DFT results

RPBE at r²SCAN's lattice run on monoclinic hafnia, nitrogen-nitrogen pair (N_O–N_O), charge +1, at a 3-fold site of O, C1 symmetry, local vibrational mode: the only one, mainly a stretch of N-N (remark: its lab check passed, but had no case like this) finished: harmonic frequency = 1107 cm⁻¹
DD-RSH-CAM run on 2H-tungsten disulfide (space group P6_3/mmc, hexagonal), yttrium on the tungsten site (remark: a charge may not be stable; this method missed its lab check) finished: q_min (lowest stable charge state) = -3 e